Computed values

r²SCAN+U gives rhombohedral Th₃Ce₂Ba₂O₁₁ [R3̄m] (remark: the magnetic order is undecided) a largest atomic moment of 0.91 μB, a magnetisation of 0.08 T and a lead of parallel spins over the best other order of 0.0 meV per magnetic atom.
PBE gives monoclinic CaGeB₃ [P2/m] a shear modulus of 62 GPa and a Young's modulus of 154 GPa.